First-principles data

## TiCl4 adsorbed on the clean In0.5Ga0.5As(110) surface, coverage 0.69 per nm², intact
r2SCAN+rVV10 results
remark: this method missed its lab check; the alloy is an ordered stand-in
adsorption energy (negative if bound): -1.08 eV

## ion-pair production in the gas phase (e + CF3NF2 → CF3⁺ + NF2⁻ + e), parent molecule: pentafluoromethylamine
PBE0-D3(BJ)//ωB97X-D3(BJ) results
remark: not checked against measurements
thermodynamic threshold (T = 0 K): 10.72 eV

## gas-phase reaction InCl3(NH3) → InCl3 + NH3
ωB97M(2)//PBE0-D3(BJ) results
remark: this method missed its lab check
BDE_298: 122.1 kJ mol⁻¹

## single Cu-for-Ni substitution 1.6 Å under the mixed Ni–Si termination of NiSi(010), axes b < a < c
rev-vdW-DF2 results
h_Cu above the clean-surface top atomic plane: -1.61 angstrom
displacement Δr of Cu from its nominal lattice site: 0.06 angstrom
closest copper–silicon contact distance: 2.34 angstrom
closest copper–nickel contact distance: 2.58 angstrom
QTAIM charge of Cu: -0.28 e
greatest distance moved by a host atom: 0.14 angstrom